Simulation summary

amorphous HfO2 with 6.7 OH per nm², reaction O-H* + Ru(C6H6)(chd) → O-Ru(chd)(C6H6·H)* (Ru(C6H6)(chd) = (benzene)(1,3-cyclohexadiene)ruthenium), 1.19 nm² cell by rev-vdW-DF2//r2SCAN+rVV10 (remark: not checked against measurements; one patch of a glass that a learned potential made) → reaction energy (from the separated reactants to the adsorbed products, with the surface annealed) -0.08 eV
the reaction CH3F* → CH3* + F* on Si-terminated TaSi2(10-12) by RPBE//rev-vdW-DF2 → activation barrier from the adsorbed reactant 0.85 eV, energy of the transition state relative to the gas-phase reactant 0.91 eV
diamond cubic silicon [Fd-3m], In–O complex (In_Si–O_i), charge 0, spin 1/2, about Cs symmetry, nucleus: O with 2 Si at 1.62 to 1.64 Å, part of the defect, 1.62 Å from the atom with the most spin by r2SCAN on HSE06 geometries (remark: in a test radical the isotropic part was over 25% off the all-electron value) → isotropic ¹⁷O hyperfine coupling a -39.1 MHz, axial ¹⁷O hyperfine coupling b (A∥ = a + 2b) -6.70 MHz
Ca-Ta co-doped wurtzite AlN with 16.7% Ca and 8.33% Ta on the cation sites, stress-free, one quasi-random Al36Ca8Ta4N48 cell, uniform polarization reversal through the layered hexagonal structure by r2SCAN+rVV10 (remark: this method missed its lab check; real films switch at far lower fields) → intrinsic coercive field from the path's steepest slope (forward) 25.4 MV/cm, intrinsic coercive field from the path's steepest slope (backward) 22.8 MV/cm
gaseous In(allyl)3, name: tris(allyl)indium by PBE0-D3(BJ)//ωB97X-D3(BJ) (remark: not checked against measurements) → vertical ionization energy 7.49 eV, adiabatic ionization energy 6.89 eV, vertical electron affinity 0.23 eV, adiabatic electron affinity 1.06 eV, anion vertical detachment energy 1.54 eV
gas-phase dissociative electron attachment e⁻ + HfF4(py) → HfF3(py)⁻ (rearranged) + F, py: pyridine by ωB97M-V//ωB97X-D3(BJ) (remark: not checked against measurements) → thermochemical threshold energy at 0 K 5.02 eV
rock salt ZnO with Sr on 25% of the cation sites, stress-free, one quasi-random Zn36Sr12O48 cell by r2SCAN (remark: not checked against measurements) → lattice constant a 4.563 Å
the second intermediate in the aqueous cleavage of the Hf-O bond of Hf(OH)3-OHf(OH)3 (a cluster model of HfO2) by oxalic acid, 3 further explicit waters, etchant at 1 mol/L, a path on which the metal first binds the new group; at this point: with the bond whole and a new group other than water on the metal by ωB97M-V/SMD//B3LYP-D4 → Hf-O Wiberg bond order (bond to the leaving group) 0.43, intrinsic atomic orbital charge on the central Hf 1.73 e, intrinsic atomic orbital charge on the leaving O -0.80 e